DFT results

## tetragonal GaInCu₂Te₄ (space group I4̄2m), biaxially strained by +0.5% in the (001) plane
r²SCAN+D3(BJ)-ATM+SOC results
average volume per atom: 28.5 Å^3/atom